[r2SCAN with half a core hole] InGaZnO4 (amorphous, low density, 4.75 g/cm³), O atom (neighbours In at 2.01 Å (which has 5 O), In at 2.09 Å (6 O), In at 2.11 Å (6 O)), defect-free, melt-quenched sample 6, broadened by 1 eV, energy scale aligned to the experimental peak of ZnO (remark: such values missed their lab check; a learned potential made the glass): O K-edge onset energy (σ = 0.25 Mb) = 531.49 eV, normalized first moment of the O K-edge XAS spectrum over 528–548 eV = 538.35 eV, 1st peak energy in O K-XANES (of 2 peaks) = 533.8 eV, photon energy of O K-edge absorption peak 2 of 2 = 538.9 eV